formula & symmetry & case & method & result \\
\hline
orthorhombic ordered Ge$_{0.5}$Si$_{0.5}$O$_{2}$ (1 1 0) surface & C222$_{1}$ & 10.2 Å thick film & DFT (PBE) & specific surface energy 1.02 J/m2 \\
monoclinic HfTiMo$_{2}$Si$_{4}$ & C2/m & - & PET-OMat-S (machine-learned potential) & E$_{form}$ -0.36 eV atom⁻¹ \\